Simulation summary

HfNb2C2 (R-3m) by GGA-PBEsol => ρ(300 K) 20 μΩ·cm